Computed values

Q: What does optB88-vdW//rev-vdW-DF2 give for Ta(CH3C(CH2)CH3)I4* → TaI4* + CH3C(CH2)CH3* on the Al-terminated Al3Ta(110) surface (remark: the same calculation in rev-vdW-DF2 missed its lab check; close to its periodic image, so may depend on the cell's size)?
A: The forward barrier Ea,fwd, referenced to the adsorbed reactant is 0.18 eV.

Task: estimate the r²SCAN result for β-Ga2O3:Ta (C2/m) with [Ta] = 1.6×10²¹ cm⁻³ (4.17% of the Ga sites) (periodic array of neutral dopants, site beside 6 O, at the undoped r2SCAN lattice, no spin-orbit coupling) (remark: the same calculation in HSE06 missed its lab check).
Answer: calculated energy gap change of the dopant-free host with an equal number of excess electrons in a homogeneous neutralizing background -0.020 eV, shift of the absorption edge to higher energy in the dopant-free host with the same number of extra electrons in jellium 1.356 eV, m*_opt (undoped host + jellium, same electron concentration) 0.483 m_e and unscreened Drude plasma energy with the dopants replaced by jellium at the same free-electron density 2.13 eV

Q: What does GGA-PBEsol give for the band of the symmetric Si-H stretch of SiH3 bonded to Si (one mode per cell) at the reacting site after the step SiH4(g) → SiH3* + H* (at two neighbouring top atoms (bare Si and bare Si)) on otherwise H-covered Si(111) (1.2 nm² cell) (remark: the product may have lower forms)?
A: The harmonic wavenumber is 2132 1/cm.

Q: What does DD-RSH-CAM give for La on Si's site in α-Si3N4 (P31c) (on the 6c site with 4 N neighbours at a mean 1.74 Å) (remark: less sure for a partly filled d or f shell; the carriers may be the host's own; a charge may not be stable; this method missed its lab check)?
A: The transition level ε(3+/2+) measured from the VBM is 0.66 eV and the transition level ε(3+/2+) measured down from the CBM is 6.59 eV.

Task: estimate the LAK on r²SCAN geometries result for an O atom (bonded to 3 Ga; 2.74 Å from the defect) at an O vacancy holding one H (charge -1; as H on metal; the missing O was bonded to 1 In and 2 Ga; nearest metals Ga at 1.6 Å, Ga at 2.2 Å, In at 2.5 Å, Ga at 2.7 Å and Ga at 3.5 Å) in a-In–Ga–Zn–O with cation ratio In:Ga:Zn = 2:3:1 (remark: such values missed their lab check; a learned potential made the glass; it may ionize in a larger cell; metals trap two of the electrons, and in HSE06 such forms are almost never as stable as charge +1).
Answer: ¹⁷O quadrupolar coupling constant C_Q 4.70 MHz

Q: What does DLPNO-CCSD(T)/CBS//B3LYP-D4 plus ωB97M-V/SMD solvation give for the CH3C(O)OOH + Ge(OH)3(SiH3) reaction yielding CH3COOH + Ge(OH)3(OSiH3) in water (undissociated molecules at 1 mol/L in pure water, no explicit solvent) (remark: checked against only a few measurements)?
A: The ΔG_rxn at 25 °C is -455.0 kJ mol⁻¹.

Q: What does LAK on r²SCAN geometries give for an H atom (neighbours In at 1.87 Å (which has 5 O), In at 1.92 Å (5 O); nearest O at 2.31 and 2.58 Å) at an O vacancy holding one H (charge 0; as H on metal; the missing O was bonded to 4 In; nearest metals In at 1.9 Å, In at 2.0 Å, In at 2.4 Å, In at 3.8 Å and In at 3.8 Å) in amorphous indium gallium oxide with an atomic In:Ga ratio of 3:1 (remark: not checked against measurements; a learned potential made the glass; it may ionize in a larger cell; this form is never the stable one in HSE06)?
A: The Fermi contact term of the ¹H hyperfine interaction is 20.7 MHz, the ¹H hyperfine coupling tensor principal component (smallest in magnitude) is 19.5 MHz, the ¹H A-tensor principal value (middle by absolute value) is 19.9 MHz and the ¹H A-tensor principal value (largest by absolute value) is 22.8 MHz.

Task: estimate the LAK ΔSCF on r²SCAN geometries result for an In atom (with a share of the trapped electrons; neighbours O at 2.11, 2.11, 2.35 and 2.43 Å; nearest metal Ga at 2.74 Å; 2.82 Å from the defect) at interstitial H (charge -1; as a hydroxyl; nearest metals In at 2.5 Å, In at 2.7 Å, Zn at 2.7 Å, In at 2.8 Å and Ga at 3.0 Å) in a-In–Ga–Zn–O with cation ratio In:Ga:Zn = 2:1:1 (remark: not checked against measurements; a learned potential made the glass; metals trap two of the electrons, and in HSE06 such forms are almost never as stable as charge +1; includes a lasting rearrangement of the glass; without the cell's charged background, about 0.2 eV higher per unit of positive charge).
Answer: In 3d BE shift vs. mean In BE of the defect-free film 0.05 eV

Task: estimate the r²SCAN on HSE06 geometries result for the complex formed by a carbon vacancy and nitrogen substituting for carbon in 4H-SiC (No. 186) (4H polytype, charge 0, spin 1/2, on the hexagonal site of C and the quasi-cubic site of C, about Cs symmetry, nucleus: C with 4 Si at 1.87 to 1.89 Å, 1.88 Å from the atom with the most spin, mean of 2 alike).
Answer: ∫(ρ↑ − ρ↓) dV over the atom's Voronoi cell 0.017 electrons

Task: estimate the r²SCAN-D4//PBE0-D3(BJ) result for the gas-phase reaction InCl3(PH3) → InCl3 + PH3 (remark: this method missed its lab check).
Answer: DH_298 (bond dissociation enthalpy) 69.5 kJ mol⁻¹

Q: What does RPBE ΔSCF on r²SCAN+rVV10 geometries give for an O atom (bonded to H and C) of intact adsorbed EtCOOH on bare Ir(111) (coverage 0.98 per nm²) (remark: its lab check passed, but had no case like this)?
A: The Fermi-referenced O 1s XPS binding energy calibrated to a single measured peak is 533.03 eV.

Q: What does GGA-PBEsol give for (Al, P)-codoped t-Hf0.5Zr0.5O2 (P42/nmc) with dopants on 9.38% and 9.38% of cation sites, respectively (stress-free, one quasi-random Hf13Zr13Al3P3O64 cell) (remark: not checked against measurements; the tetragonal cell is distorted, and is tetragonal only on average)?
A: The orientationally averaged ε∞ is 4.96.

Q: What does ωB97M-V//PBE0-D3(BJ) give for the gas-phase reaction Mn(EtCp)2 + H2O → Mn(EtCp)(OH) + EtCpH (remark: not checked against measurements; a ground state's spin is unsure; the products need a change of spin; the barrier from the reactants' complex may be much higher)?
A: The one-step activation enthalpy at 298 K relative to the separated reactants is 155.2 kJ mol⁻¹, the Gibbs free energy of activation at 298 K and 1 bar (one step, relative to separated reactants) is 197 kJ mol⁻¹, the Gibbs free energy of activation at 500 K and 1 bar (one step, relative to separated reactants) is 226 kJ mol⁻¹ and the Gibbs free energy of activation at 700 K and 1 bar (one step, relative to separated reactants) is 256 kJ mol⁻¹.

Task: estimate the a mean-field microkinetic model on RPBE//rev-vdW-DF2 (worse than guessing on published processes) result for thermal ALD of NiSi on Ni/Si-terminated NiSi(111) from Ni(iPr-dad)2, then SiH2I2 (doses: 10 Pa for 2 s then 100 Pa for 10 s, with 5 s purges, iPr-dad: 1,4-diisopropyl-1,4-diazabutadiene) (remark: this model missed its lab check; growth from the precursor alone may be false; the model has no sink for the precursor's carbon, so any that stays limits growth; some by-products' volatility is assumed; no growth of NiSi; that may be false, as this functional puts deposition too far uphill; not yet steady).
Answer: net Ni deposition per ALD cycle at 100 °C 0.00 atoms/nm², net Si deposition per ALD cycle at 100 °C 0.00 atoms/nm², net Ni deposition per ALD cycle at 300 °C 0.0060 atoms/nm², net Si deposition per ALD cycle at 300 °C 0.0074 atoms/nm², net Ni deposition per ALD cycle at 400 °C 0.00 atoms/nm² and net Si deposition per ALD cycle at 400 °C 0.044 atoms/nm²

Q: What does optB88-vdW//rev-vdW-DF2 give for the reaction SiH4* + Cl* → SiH3* + HCl* on Mo/Si-terminated tetragonal MoSi2(110) (remark: not checked against measurements)?
A: The energy of reaction with all species adsorbed separately is 1.21 eV.

Q: What does r²SCAN-D4/SMD//B3LYP-D4 give for the aqueous cleavage of the Ge-H bond of Ge(OH)3-H by HF (3 further explicit waters, etchant at 1 mol/L, associative path) (remark: this method missed its lab check; ωB97M-V's barriers for Ge and SiGe are far above those from measured etch rates)?
A: The free energy of activation ΔG_act (25 °C, max. rise from reactants or any prior minimum) is 98.8 kJ mol⁻¹ and the log10 of the Eyring rate constant per bond (s⁻¹) at 25 °C and 1 M etchant is -4.5.

Q: What does PBEsol ΔSCF on r²SCAN+rVV10 geometries give for a C atom (bonded to O and Mo, and to Co of the surface) of intact adsorbed Mo(CO)6 on clean Si-Co-Si trilayer-terminated CoSi2(111) (coverage 0.91 per nm²) (remark: its lab check passed, but had no case like this; at best metastable, as a reacted form is lower)?
A: The Fermi-referenced C 1s XPS binding energy calibrated to a single measured peak is 285.30 eV.

Task: estimate the r²SCAN result for N on O's site in monoclinic ZrO2 (P21/c) (on the 4e site with 3 Zr + 1 O neighbours at a mean 2.21 Å).
Answer: nearest-neighbor N-O distance (charge state +2) 1.38 Å and off-center distance of the N dopant, charge state +2 0.68 Å

Q: What does r²SCAN-D4/SMD//B3LYP-D4 give for the aqueous oxidation of the Si-Si bond of SiH2(SiH3)-SiH3 (a cluster model of silicon) by H2O2 with H3O⁺ (3 further explicit waters, etchant at 1 mol/L, its parts already together, one-step oxidation) (remark: this method missed its lab check; the change with temperature is unreliable)?
A: The log10(k_Eyring/s⁻¹) per bond at 80 °C with 1 mol/L pre-associated etchant is -0.4.

Task: estimate the r²SCAN result for the inversion domain boundary of the type IDB* on (10-10) in GaN (P63mc) (with 2×10²⁰ free holes per cm³).
Answer: dilatation normal to the fault plane 0.046 Å

Task: estimate the r²SCAN ΔSCF on r²SCAN+rVV10 geometries result for a Hf atom (bonded to 4 N, and to 2 Ru of the surface) of intact adsorbed Hf(NEtMe)4 on clean Ru(0001) (coverage 0.63 per nm²) (remark: its lab check passed, but had no case like this; its calibration, in a metal, may not carry over; less sure for a transition metal in a compound).
Answer: Fermi-referenced Hf 4f7/2 XPS binding energy calibrated to a single measured peak 15.22 eV

Task: estimate the B2GP-PLYP-D3(BJ)//ωB97X-D3(BJ) result for gas-phase Si(NCO)3⁺ production via e⁻ + Si(NCO)4 → Si(NCO)3⁺ + NCO + 2e⁻ (remark: not checked against measurements).
Answer: thermodynamic energy threshold E_thr at 0 K 12.65 eV

Task: estimate the harmonic transition-state theory on rev-vdW-DF2 result for Si(CH3)2* → SiCH3* + CH3* on Cu(111) (remark: this method missed its lab check on barriers).
Answer: log10 of the rate constant of the forward reaction in s⁻¹ at 200 °C 1.4, log10 of the rate constant of the forward reaction in s⁻¹ at 300 °C 3.3, log10 of the rate constant of the forward reaction in s⁻¹ at 400 °C 4.7 and log10(k_rev/s⁻¹) at 300 °C, per site at unit coverages 9.1

Task: estimate the transition-state theory on rev-vdW-DF2//r²SCAN+rVV10 (no better than guessing on published processes) result for the initial uptake of (ethylcyclopentadienyl)(pyrrolyl)ruthenium after the inhibitor (dimethylamino)trimethylsilane (100 Pa; a full layer wherever it stays) on bare Cu(111) vs. methylated a-SiO2 as a SiOCH model (2.8 nm⁻² Si-CH3, 1.4 nm⁻² OH) (precursor at 10 Pa) (remark: this method missed its lab check on sticking probabilities; first steps on ideal surfaces, not a film's selectivity; one patch of a glass that a learned potential made; the limits are for a further step that takes 1 s or no time; the slab may have a lower form; this approach missed its lab check on selectivity; uptake on Cu(111) may be too high; uptake on SiOCH is rough).
Answer: lower bound on log10(r_uptake on Cu(111) / r_uptake on SiOCH) at 150 °C 9.7, lower bound on log10(r_uptake on Cu(111) / r_uptake on SiOCH) at 250 °C 7.1, lower bound on log10(r_uptake on Cu(111) / r_uptake on SiOCH) at 350 °C 5.4, upper limit of log10 of the uptake rate on Cu(111) over that on SiOCH at 150 °C 18.8, upper limit of log10 of the uptake rate on Cu(111) over that on SiOCH at 250 °C 9.6 and upper limit of log10 of the uptake rate on Cu(111) over that on SiOCH at 350 °C 7.4

Q: What does detailed balance with unit sticking on optB88-vdW//rev-vdW-DF2 give for the AlI adsorbate on the Al/Ni-terminated NiAl(110) facet (remark: the same calculation in rev-vdW-DF2 missed its lab check on binding energies)?
A: The base-10 logarithm of the desorption rate constant in s⁻¹ at 200 °C is -8.1, the base-10 logarithm of the desorption rate constant in s⁻¹ at 300 °C is -3.9 and the base-10 logarithm of the desorption rate constant in s⁻¹ at 400 °C is -0.9.

Task: estimate the LAK on r²SCAN geometries result for an In atom (bonded to 5 O; 3.58 Å from the defect) at an O vacancy holding one H (charge +1; as H on metal; the missing O was bonded to 1 In, 2 Ga and 1 Zn; nearest metals Ga at 1.8 Å, Zn at 2.0 Å, Ga at 2.3 Å, In at 2.6 Å and In at 3.3 Å) in a-In–Ga–Zn–O with cation ratio In:Ga:Zn = 2:1:3 (remark: such values missed their lab check, which had only other elements; a learned potential made the glass).
Answer: ¹¹⁵In NQCC (C_Q) 173 MHz

Task: estimate the HSE06 result for Na on Hf's site in monoclinic HfO2 (P21/c) (net spin 3 μB at charge +2 and 2 μB at charge +1) (remark: the spin is unsure; the same atoms are lower as another defect; the host also self-traps holes; from an extrapolated curve; such barriers missed their lab check, and real ones can be far lower).
Answer: Marcus-theory energy barrier to hole capture, initial charge +1 0.15 eV

Q: What does r²SCAN give for an O atom (bonded to 2 In and 1 Ga at 1.82 to 2.17 Å) in a-In–Ga–Zn–O with cation ratio In:Ga:Zn = 2:2:1 (defect-free, quenched sample 7) (remark: such values missed their lab check; a learned potential made the glass)?
A: The ¹⁷O quadrupolar coupling constant C_Q is 4.58 MHz and the quadrupolar asymmetry parameter ηQ is 0.72.

Task: estimate the ωB97M-V//ωB97X-D3(BJ) result for gaseous NbO(NH2)⁻ (quartet, anion of: amidooxoniobium) (remark: the doublet is spin-contaminated, so the true gap may differ much; a ground state's spin is unsure).
Answer: doublet–quartet electronic energy gap (ED − EQ) 0.06 eV

Q: What does r²SCAN give for the complex formed by hydrogen at an interstitial site and tungsten substituting for hafnium in monoclinic HfZrO4 (No. 7) (an ordered alloy, in its lowest form at each charge) (remark: not checked against measurements)?
A: The transition level ε(+/0) measured from the VBM is 2.87 eV, the d(ET − EV)/dp, +1/0 level is -6 meV/GPa and the rate of change with pressure of EC − ET for the (+1/0) level is 19 meV/GPa.

Task: estimate the HSE06 on r²SCAN+rVV10 geometries result for gallium-doped wurtzite Al0.75Sc0.25N (25% of cation sites) (stress-free, one quasi-random Al24Sc12Ga12N48 cell, uniform polarization reversal through the layered hexagonal structure).
Answer: calculated electronic band gap (at the transition state) 3.22 eV

Q: What does PBEsol ΔSCF on r²SCAN+rVV10 geometries give for an Al atom (bonded to 3 C, and to O of the surface) of intact adsorbed AlMe3 on α-cristobalite SiO2(101) surface with 2.4 OSi(CH3)3 and 2.4 OH groups per nm² (coverage 0.61 per nm²) (remark: its lab check passed, but had no case like this; one of several forms of this termination; its calibration, in a metal, may not carry over)?
A: The binding energy Eb of the aluminum 2p3/2 level with respect to the vacuum level of the surface without adsorbates (calibrated to one measured line) is 77.13 eV.